First-principles data

When the reaction O-AlMe2* + H2O2 → O-AlMe(OOH)* + CH4 (co-reactant's ligand exchange; following O-H* + AlMe3 → O-AlMe2* + CH4; the grafted Al is bonded to one O and one OH of the surface) on α-cristobalite SiO2(101) with 4.9 single silanols per nm² (1.63 nm² cell) is calculated with r²SCAN+rVV10 (remark: not checked against measurements), the adsorption energy before reaction (negative if bound) is -0.90 eV, the reaction energy (from the separated reactants to the separated products) is -1.34 eV, the reaction energy (from the separated reactants to the separated products, at the best site found) is -1.86 eV and the reaction energy (from the separated reactants to the adsorbed products, before desorption) is -1.16 eV.

We ran rev-vdW-DF2//r²SCAN+rVV10 on the etch step (*N)3SiF + HF(g) → (*N)2SiF2 + *NH (HF breaking the Si-N back bond) on β-Si₃N₄(101̄0) with a mixed termination of 4.5 NH₂ nm⁻² and 4.5 NH nm⁻² (1.32 nm² cell) (remark: not checked against measurements) and found that its adsorption energy before reaction (negative if bound) is -0.92 eV, its reaction energy (from the separated reactants to the product) is -0.36 eV and its reaction energy (from the separated reactants to the product, at the best site found) is -0.61 eV.

When the reaction Si-H* + SiH2(NEt2)2 → Si-NEt2* + SiH3(NEt2) (ligand's swap with surface hydrogen) on (2×1) dimer reconstruction of silicon (100) bearing one chemisorbed hydrogen atom on each dimer atom (1.18 nm² cell) is calculated with rev-vdW-DF2//r²SCAN+rVV10 (remark: not checked against measurements), the adsorption energy before reaction (negative if bound) is -0.68 eV, the reaction energy (from the separated reactants to the separated products) is 0.04 eV, the reaction energy (from the separated reactants to the adsorbed products, before desorption) is -0.46 eV and the desorption energy of the gaseous product is 0.51 eV.

When the etch step (*Ge)2(*GeH)GeH + HF(g) → (*Ge)2GeHF + *GeH2 (HF breaking the Ge-Ge dimer bond) on (2×1) Ge(100) with one hydrogen atom chemisorbed on each atom of the surface dimers (1.28 nm² cell) is calculated with r²SCAN+rVV10 (remark: not checked against measurements), the adsorption energy before reaction (negative if bound) is -0.24 eV.